DFT results

SiO2 of zeolite framework type ATO at a temperature of 390 K and a pressure of 8 bar; PBE-D3(BJ); energy with respect to the quartz polymorph: 8.5 kJ/mol per T